r²SCAN predicts that Zr₄PdGa (201) (#124) has a work function of 3.7 eV.
RPBE predicts that IST (011) (#71) has a work function of 4.2 eV.
r²SCAN predicts that WGeAs (001) (#12) has a work function of 5.1 eV.
r²SCAN predicts that CaRh₃B₂ (101̄0) (#191) has a work function of 2.9 eV.